formula  case  theory  remark  result
methylated amorphous SiO2 (a model of SiOCH), with 2.8 Si-CH3 and 1.4 OH per nm², carrying the product of C-H* + RuO4 → C-(RuO4·H)*  reaction RuO2(OH)(μ-O)* + H2 → RuHO(OH)2(μ-O)*, surface cell area 1.45 nm²  optB88-vdW//r2SCAN+rVV10  not checked against measurements; one patch of a glass that a learned potential made; the slab may have a lower form  activation barrier from the adsorbed state 1.21 eV; transition-state energy referenced to the reactants at infinite separation 1.12 eV; energy change of reaction from isolated reactants to adsorbed products -0.66 eV
Si(111), with one H on each top Si atom  etch step (*Si)3SiH + H2O(g) → (*Si)3Si(OH) + H2(g) (H2O replacing H), 1.15 nm² cell  RPBE//r2SCAN+rVV10  r2SCAN+rVV10 missed its lab check on barriers  activation energy from the adsorbed state 1.72 eV; energy of the TS referenced to the separated reactants 1.77 eV; E$_{TS}$ − E$_{products}$(ads) 2.15 eV; overall barrier height with desorption, max(E$_j$ − E$_i$) for state j after state i 1.77 eV